First-principles data

We ran r²SCAN+rVV10 shifted to the HSE06 gap on LiCdInSe3 [Cm] and found that its calculated onset above band gap is 0.12 eV, its onset of direct absorption at 10 per μm is 3.22 eV, its direct absorption at 589 nm is 0.60 per μm and its efficiency of an ideal solar cell 0.5 μm thick by direct absorption is 19.0 %.
When ordered AgTe0.5Se0.5S [Cc] is calculated with r²SCAN+rVV10 shifted to the HSE06 gap, the calculated onset above band gap is 0.16 eV, the onset of direct absorption at 10 per μm is 2.28 eV, the direct absorption at 589 nm is 2.7 per μm and the efficiency of an ideal solar cell 0.5 μm thick by direct absorption is 20.6 %.
When NaCaFe2Si4O12 [P1] is calculated with r²SCAN+U, the electrons per atom (filled shells, Fe 3d) is 5.9, the band centre from the valence band top (filled shells, Fe 3d) is -5.42 eV, the electrons per atom (filled shells, Si 3p) is 0.9, the band centre from the valence band top (filled shells, Si 3p) is -6.78 eV, the electrons per atom (filled shells, O 2p) is 5.2 and the band centre from the valence band top (filled shells, O 2p) is -4.98 eV.
When HfWSi [Pnma] is calculated with r²SCAN, the mean Bader charge (Hf) is 1.48 e, the mean Bader charge (W) is -0.27 e and the mean Bader charge (Si) is -1.21 e.
We ran r²SCAN+rVV10 on BiHgN [C2/m] and found that its sunlight absorbed by an opaque piece is 61 %, its daylight through a 10 nm film is 35 %, its width of hyperbolic range is 0.00 eV and its mean interband ε2 from 800 to 2500 nm is 8.1.
When Ba2Fe2Ti4O13 [C2/m] is calculated with r²SCAN+U shifted to the HSE06 gap, the refractive index at 589 nm (along a) is 2.17, the refractive index at 589 nm (along b) is 2.22 and the refractive index at 589 nm (perpendicular to the ab plane) is 2.27.
When CrRhTaO6 [P4_2nm] is calculated with r²SCAN+U, the electrons per atom (filled shells, O 2p) is 4.9 and the band centre from the Fermi level (filled shells, O 2p) is -4.15 eV.
We ran r²SCAN+U+rVV10 on Rb2NiBr5 [I4mm] and found that its site moments (Ni) is 1.28 μB.